PBEsol gives CdZn4Se5 in I-4m2 a conduction-band effective mass of 0.08 m_e. revPBE+D3(BJ) predicts that AlB₃N₄ in Imm2, No. 44 has a conduction-band effective mass of 0.67 m_e. PBE gives SnGeSi4O12 in C2 (+2% biaxial strain in the (001) plane) a conduction-band effective mass of 0.67 m_e. LDA predicts that B₂NP in Pmm2, No. 25 (at 1 GPa) has a conduction-band effective mass of 0.81 m_e. PBEsol predicts that Rh2O3(II)-type In₂O₃ (-1.2% uniaxial strain along [001]) has a conduction-band effective mass of 0.14 m_e. In experiments on unstrained In2O3 (Ia-3), the electron mass is 0.3 m_e (density-of-states). PBEsol predicts that PbGeSTe in R3m, No. 160 has a conduction-band effective mass of 0.14 m_e. PBE predicts that BiAg₃Se₃ in R3c, No. 161 has a conduction-band effective mass of 0.39 m_e. PBE predicts that TiAl₂SrO₆ in P4/mmm, No. 123 has a conduction-band effective mass of 0.95 m_e.